First-principles data

CrCa2O4 [No. 139], FM state by HSE06 -> net magnetization 0.29 μB per atom
Cs3RbCl4 [Im-3m] by rev-vdW-DF2 (remark: without LO-TO splitting) -> highest optical phonon frequency at Γ 133 1/cm